Computed values

Compound & System & Theory & Remark & Result \\
\hline
NaCl-type AlN with Gd substituting 25% of the cations & relaxed lattice parameters and positions (zero stress), one Al$_{36}$Gd$_{12}$N$_{48}$ SQS, no configurational averaging & r²SCAN+rVV10 & - & cell volume normalised by the number of cation sites 21.01 Å³ \\
lanthanum-doped Hf$_{0.5}$Zr$_{0.5}$O$_{2}$ in the polar Pca2_1 phase, La on 6.25% of cation sites with compensating V_O on 1.56% of O sites & (001) film under +3% biaxial strain, one quasirandom Hf$_{15}$Zr$_{15}$La$_{2}$O$_{63}$ supercell, lowest of the unconstrained polarization-reversal paths found, 32 f.u. reversed & r²SCAN+rVV10 & - & transition-state volume per cation 35.61 Å³; theoretical energy gap (at the transition state) 3.9 eV \\
wurtzite AlN with 16.7% Ca and 16.7% Hf on the cation sublattice & (0001) epitaxial film, 0% biaxial strain, alloy modeled by one Al$_{32}$Ca$_{8}$Hf$_{8}$N$_{48}$ SQS & r²SCAN+rVV10 & - & cell volume normalised by the number of cation sites 24.21 Å³; lattice constant ratio (c/a) 1.559; average internal structural parameter u 0.3898; in-plane film stress, averaged over the two in-plane directions (tensile > 0) 0.0 GPa \\
Hf$_{0.5}$Zr$_{0.5}$O$_{2}$ with the monoclinic P21/c structure and 6.25% cationic substitution by Si & epitaxially strained to the (111) plane of the polar phase at +2% biaxial strain, in its own lowest-energy orientation, single Hf$_{15}$Zr$_{15}$Si$_{2}$O$_{64}$ SQS & r²SCAN+rVV10 & - & cell volume normalised by the number of cation sites 33.58 Å³; in-plane film stress, averaged over the two in-plane directions (tensile > 0) -0.9 GPa \\
Al$_{0.67}$Sc$_{0.33}$N (wurtzite), Gd content 16.7% of cation sites & cell relaxed to zero stress, single Al$_{24}$Sc$_{16}$Gd$_{8}$N$_{48}$ SQS, lowest-energy polarization inversion path found with no imposed uniformity, 48 f.u. & r²SCAN+rVV10 & 4f levels left out & transition-state volume per cation 25.58 Å³; saddle-point c/a ratio 1.466; theoretical energy gap (at the transition state) 2.3 eV \\
antipolar orthorhombic (Pbca) ZrO2 with Y on 6.25% of the cation sites and Ta on 6.25% of the cation sites & stress-free, one quasi-random Zr28Y2Ta2O64 cell & r²SCAN+rVV10 & - & cell volume normalised by the number of cation sites 33.75 Å³ \\
gallium-doped Hf$_{0.5}$Zr$_{0.5}$O$_{2}$, antipolar orthorhombic phase (Pbca), 6.25% of cation sites doped, 1.56% of oxygen sites vacant as compensation & epitaxially strained to the (111) plane of the polar phase at +3% biaxial strain, in its own lowest-energy orientation, single Hf$_{15}$Zr$_{15}$Ga$_{2}$O$_{63}$ SQS & r²SCAN+rVV10 & - & cell volume normalised by the number of cation sites 34.22 Å³; in-plane film stress, averaged over the two in-plane directions (tensile > 0) 9.6 GPa \\
tetragonal polymorph of HfO$_{2}$ (P42/nmc) & epitaxially strained to the (111) plane of the polar phase at 0% biaxial strain, in its own lowest-energy orientation & r²SCAN+rVV10 & - & cell volume normalised by the number of cation sites 32.97 Å³; in-plane film stress, averaged over the two in-plane directions (tensile > 0) -0.1 GPa \\
magnesium-doped Hf$_{0.5}$Zr$_{0.5}$O$_{2}$ in the polar Pca2_1 phase, Mg on 3.12% of cation sites with compensating V_O on 1.56% of O sites & (001) epitaxial film, -1% biaxial strain, alloy modeled by one Zr$_{16}$Hf$_{15}$MgO$_{63}$ SQS & r²SCAN+rVV10 & - & cell volume normalised by the number of cation sites 33.05 Å³; mean anion polar displacement (fluorite reference) 0.280 Å; in-plane film stress, averaged over the two in-plane directions (tensile > 0) -4.7 GPa \\
zinc blende ZnO co-doped with 25% Na and 25% Ga on the cation sites & relaxed lattice parameters and positions (zero stress), one Zn$_{24}$Na$_{12}$Ga$_{12}$O$_{48}$ SQS, no configurational averaging & r²SCAN+rVV10 & - & cell volume normalised by the number of cation sites 24.67 Å³ \\
antipolar orthorhombic (Pbca) Hf0.5Zr0.5O2 with Sm on 6.25% of the cation sites and compensating vacancies on 1.56% of the O sites & stress-free, one quasi-random Hf15Zr15Sm2O63 cell & r²SCAN+rVV10 & - & cell volume normalised by the number of cation sites 33.77 Å³ \\
Gd–Si co-doped polar o-phase Hf$_{0.5}$Zr$_{0.5}$O$_{2}$ (Pca2_1) with Gd on 6.25% and Si on 3.12% of cation sites, compensated by vacancies on 1.56% of O sites & unstressed, a single quasi-random Zr$_{15}$Hf$_{14}$Gd$_{2}$SiO$_{63}$ supercell, uniform P reversal in which polar and spacer layers trade places & r²SCAN+rVV10 & includes an atom's hop to another site; 4f levels left out & transition-state volume per cation 34.00 Å³; theoretical energy gap (at the transition state) 4.5 eV \\
tetragonal (P42/nmc) ZrO$_{2}$:Ca with Ca at a cation-site fraction of 3.12% and compensating V_O at an O-site fraction of 1.56% & epitaxially strained to the (001) plane of the polar phase at -3% biaxial strain, in its own lowest-energy orientation, single Zr$_{31}$CaO$_{63}$ SQS & r²SCAN+rVV10 & - & cell volume normalised by the number of cation sites 32.90 Å³; in-plane film stress, averaged over the two in-plane directions (tensile > 0) -8.7 GPa \\
wurtzite GaN with 25% Ca and 25% Si on the cation sublattice & stress-free, single Ga$_{24}$Ca$_{12}$Si$_{12}$N$_{48}$ special quasirandom structure, collective polarization reversal through the hexagonal-BN-like intermediate & r²SCAN+rVV10 & - & transition-state volume per cation 24.13 Å³; saddle-point c/a ratio 1.427; theoretical energy gap (at the transition state) 1.2 eV \\
Pca21-phase Hf$_{0.5}$Zr$_{0.5}$O$_{2}$ with silicon on 3.12% of its cation sites and charge-uncompensated vacancies on 1.56% of its O sites & unstressed, a single quasi-random Zr$_{16}$Hf$_{15}$SiO$_{63}$ supercell, uniform P reversal in which polar and spacer layers trade places & r²SCAN+rVV10 & the band's highest image may be no saddle & transition-state volume per cation 35.83 Å³; theoretical energy gap (at the transition state) 1.8 eV \\
ZrO$_{2}$ doped with 12.5% Nb (cation-site basis) in the polar orthorhombic Pca2_1 phase, with 3.12% cation vacancies (cation-site basis) as charge compensation & cell relaxed to zero stress, single Zr$_{27}$Nb$_{4}$O$_{64}$ SQS, lowest-energy polarization inversion path found with no imposed uniformity, 32 f.u. & r²SCAN+rVV10 & - & transition-state volume per cation 33.85 Å³; theoretical energy gap (at the transition state) 3.6 eV \\
wurtzite GaN with In on 50% of the cation sites & stress-free, one quasi-random Ga24In24N48 cell, lowest unconstrained path found for polarization reversal in 48 formula units & r²SCAN+rVV10 & - & transition-state volume per cation 27.19 Å³; saddle-point c/a ratio 1.641; theoretical energy gap (at the transition state) 0.9 eV \\
polar orthorhombic (Pca21) ZrO2 with Y on 12.5% of the cation sites, Ce on 6.25% of the cation sites and compensating vacancies on 3.12% of the O sites & stress-free, one quasi-random Zr26Y4Ce2O62 cell, uniform polarization reversal through the tetragonal structure & r²SCAN+rVV10 & the polar phase is strongly distorted; includes an atom's hop to another site & transition-state volume per cation 34.69 Å³; theoretical energy gap (at the transition state) 2.2 eV \\
polar o-ZrO$_{2}$ with 6.25% of the cations replaced by Ti & (111)-oriented film at -1% epitaxial strain, biaxial, one Zr$_{30}$Ti$_{2}$O$_{64}$ special quasirandom structure, uniform switching through the Pbcm phase, oxygen ions passing through the cation planes & r²SCAN+rVV10 & - & transition-state volume per cation 32.65 Å³; theoretical energy gap (at the transition state) 3.6 eV \\
nonpolar Pbcn phase of HfO$_{2}$ with 12.5% cation-site Al and 6.25% anion-site F substitution & relaxed lattice parameters and positions (zero stress), one Hf$_{28}$Al$_{4}$O$_{60}$F$_{4}$ SQS, no configurational averaging & r²SCAN+rVV10 & - & cell volume normalised by the number of cation sites 35.13 Å³ \\
layered hexagonal (held flat) AlN with Zn on 8.33% of the cation sites and Si on 8.33% of the cation sites & clamped to the wurtzite phase's (0001) plane at +3% biaxial strain, one quasi-random Al40Zn4Si4N48 cell & r²SCAN+rVV10 & - & cell volume normalised by the number of cation sites 18.98 Å³; lattice constant ratio (c/a) 1.346; in-plane film stress, averaged over the two in-plane directions (tensile > 0) -13.6 GPa \\
AlN (wurtzite), Gd content 33.3% of cation sites & stress-free, single Al$_{32}$Gd$_{16}$N$_{48}$ special quasirandom structure, collective polarization reversal through the hexagonal-BN-like intermediate & r²SCAN+rVV10 & 4f levels left out & transition-state volume per cation 25.13 Å³; saddle-point c/a ratio 1.324; theoretical energy gap (at the transition state) 1.6 eV \\